Calculated properties

| Compound | Space group | System | Method | E$_{vac}$ − E$_F$ [eV] |
|---|---|---|---|---|
| CaZrCo$_4$Si$_4$ | C2/m | (010) facet, t$_{film}$ = 5.7 Å | DFT-r2SCAN | 4.24 |